PET-MAD-S 1.6 (machine-learned potential) gives Ta2WCN2 (space group Amm2) a VRH shear modulus G of 164.3 GPa and an isotropic Young's modulus in the Voigt–Reuss–Hill (VRH) scheme of 418.4 GPa. r2SCAN+D3(BJ) gives GeSiO4 (space group P-6m2) a cell volume per atom of 19 Å³ per atom. LDA+SOC predicts that Al2AsSb (space group P3m1) has a bulk modulus of 64 GPa. PBE gives WMoO6 (space group Cmm2) (at 3 GPa) (remark: doubtful) an electron effective mass m* of 0.41 m_0. PBEsol predicts that YNi2Al3 (space group P6/mmm) (-4.5% biaxial strain in the (11-20) plane, other dimensions held) has an E_strained − E_unstrained of 66.69 meV atom⁻¹ and an average in-plane stress (tensile positive) of -16.87 GPa. PBE gives Y2InGaO6 (space group P-6m2) (at 1.5 GPa) a volume strain εV of -0.977 %. PBE+U gives Eu2RuRhGe2 (space group Pmc21) a maximum atom-resolved spin moment of 6.730 Bohr magnetons. MACE-MPA-0 (machine-learned potential) predicts that Mg2SnGeO6 (space group R3) has a VRH shear modulus G of 96.74 GPa, an isotropic Young's modulus in the Voigt–Reuss–Hill (VRH) scheme of 244.8 GPa, a C11 of 313.7 GPa, a C12 of 116.5 GPa, a C13 of 104.9 GPa and a C33 of 286.5 GPa. rev-vdW-DF2 predicts that HgZnSeTe (space group P3m1) (ε_biax = -1.5% in the (11-20) plane) (remark: without LO-TO splitting) has a top zone-centre optical mode of 205 cm-1. PBE predicts that VNiF (space group R3m) (-1.5% biaxial strain in the (0001) plane) has an out-of-plane strain ε⊥ for the (0001) orientation of 0.848 %. HSE06@PBE gives Pb2ZnF6 (space group I4/mmm) a calculated electronic band gap of 5.6 eV. PBEsol gives Au3In5Sn3Sb (space group Amm2) (ε_biax = +1.5% in the (001) plane) a mean density of states in a window of roughly ±0.4 eV centred on EF of 0.435 states/eV per atom, an E_strained − E_unstrained of 2.316 meV atom⁻¹ and an average in-plane stress (tensile positive) of 0.986 GPa.